Q: What does rev-vdW-DF2 give for adsorbed CH2C(O)CHC(CH)O on Ru(0001) with preadsorbed O at 3.9 atoms/nm² (1.02 nm² surface supercell) (remark: this method missed its lab check on clean surfaces)?
A: The formation energy (against CH4(g), H2O(g) and H2(g)) is 5.47 eV and the change in adsorption energy from the clean surface (positive if weaker) is 0.78 eV.